crystal  symmetry  experimental value  theory  formation energy from the elements [eV per atom]
ReMn2Rh3  P4/mmm  -  DFT (r2SCAN)  -0.34
Rb2Pd2Pt  No. 164  -  DFT (r2SCAN)  -0.09
PbGeS2  No. 11  -  vdW-DF3-opt2  -0.42
SnGe2S6  No. 68  -  vdW-DF3-opt2  -0.33
calcium orthosilicate  No. 33  Ca2SiO4 (β, P21/c): formation enthalpy -2308.5 kJ/mol (298 K)  DFT (r2SCAN)  -3.31
strontium pyrotantalate  No. 63  -  DFT (r2SCAN)  -3.33
Cs3I2Cl  No. 164  -  r2SCAN+rVV10  -1.94
tetragonal CsN3  I4/mcm  formation enthalpy -0.026 eV/atom (298 K)  r2SCAN+rVV10  -0.25
ThPtZn  No. 62  -  DFT (r2SCAN)  -0.98
MgCdSiSe4  No. 82  -  r2SCAN+rVV10  -0.82
Mg3CuZn2As4  No. 6  -  DFT (r2SCAN)  -0.44
Ac8(AsO3)7(AsO4)  P1  -  DFT (LDA)  -2.73